[BEEF-vdW] ZnAl (Cm), constrained to the AlCu lattice: theoretical band gap = 0.00 eV
[DFT-r2SCAN] CaAlNbIr2 (I-4m2): density of states within about 0.2 eV of the Fermi level = 0.753 states/eV per atom, Drude plasma energy (mean over directions) = 3.514 eV, Drude plasma energy (in the basal plane) = 3.399 eV, Drude plasma energy (along c) = 3.732 eV, resistivity times mean free path, ρλ (mean over directions) = 14.81 10⁻¹⁶ Ω m², resistivity times mean free path, ρλ (in the basal plane) = 15.93 10⁻¹⁶ Ω m²
[DFT (LDA)] Hf3TaCN3 (Pm-3m): formation energy = -1.73 eV/atom
[PBEsol+U] LuBaB₂O₆ (R-3): density of states within about 0.2 eV of the Fermi level = 0.777 states/eV per atom
[DFT-PBEsol] InAuNi₂ (P4/mmm): volume = 14.1 Å³/atom
[mBEEF] Ru₄YLa (F-43m): density of states within about 0.2 eV of the Fermi level = 1.082 states/eV per atom
[PET-OMat-S (machine-learned potential)] Pb₂CdS₃ (Immm): bulk modulus = 54 GPa
[DFT-HSE06] In2SbAsS6 (Pmn21): theoretical smallest direct gap = 2.032 eV